r2SCAN gives the recoil ejection of HfCl2 from the surface of hydroxylated m-HfO2(-111) (terminal OH: 2.3 nm⁻², bridging OH: 2.3 nm⁻²) with 3.1 nm⁻² Cl replacing OH (whole-group outward normal kick of HfCl2 (shared ligands counted), surface bonds 5 Hf-O + 3 Cl-Hf, Hf depth 1.83 Å below the highest atom, 1.31 nm² cell at 0 K) a mean Bader charge of the O bonded to it (before the kick) of -1.30 e.